DFT results

formula; symmetry; method; result; expt.
TlAlS2; #15; r2SCAN; electronic contribution to the dielectric constant 5.70; -
LuAg3Sc2S6; #162; r2SCAN; electronic contribution to the dielectric constant 8.66; -
Ag5Cu3S4; #166; r2SCAN; "electronic contribution to the dielectric constant 9.23; min. optical phonon freq. (Γ point) -25 1/cm; highest Γ-point phonon frequency including LO–TO splitting 397 1/cm"; -
Sb2SiO5; #15; r2SCAN; electronic contribution to the dielectric constant 4.21; -
Cs2SiSb2; #72; r2SCAN; electronic contribution to the dielectric constant 6.35; -
Rb2MgCl4; I4/mmm; r2SCAN; electronic contribution to the dielectric constant 2.51; -
NaPb2BiTe4; #10; r2SCAN; electronic contribution to the dielectric constant 25.02; -
alpha-vanadia; -; r2SCAN; "electronic contribution to the dielectric constant 5.01; lowest optic-mode frequency ω_opt,min 66 1/cm; highest Γ-point phonon frequency including LO–TO splitting 1109 1/cm; largest principal refractive index 2.43; largest principal Born effective charge of V 6.62 e"; electronic permittivity = 4
NaZn4AsTe3; #186; r2SCAN; "electronic contribution to the dielectric constant 8.43; min. optical phonon freq. (Γ point) 36 1/cm; highest Γ-point phonon frequency including LO–TO splitting 267 1/cm"; -
BeTh2O4Se; Pbcm; HSE06; "electronic contribution to the dielectric constant 5.33; min. optical phonon freq. (Γ point) 44 1/cm; highest Γ-point phonon frequency including LO–TO splitting 815 1/cm"; -
smithsonite (zinc carbonate); -; HSE06; "electronic contribution to the dielectric constant 3.08; min. optical phonon freq. (Γ point) 150 1/cm; highest Γ-point phonon frequency including LO–TO splitting 1623 1/cm"; -
CaCu2S2; #164; r2SCAN; electronic contribution to the dielectric constant 7.44; -